alpha-quartz SiO2 (P3221), Zr on Si's site next to Zr on Si's site / PBE0 / (+/0) level relative to the valence band maximum 1.12 eV / (0/-) level relative to the valence band maximum 7.36 eV